First-principles data

crystal; space group; functional; ρ_calc [g/cm^3]; mean nearest-neighbour distance [Å]; lattice parameter a [Å]; c [Å]; average of the 3 shortest interatomic distances from the Bi site [Å]
trigonal Bi2STeH2; P-3m1; PBEsol; 8.613; 2.545; 3.960; 8.227; 2.287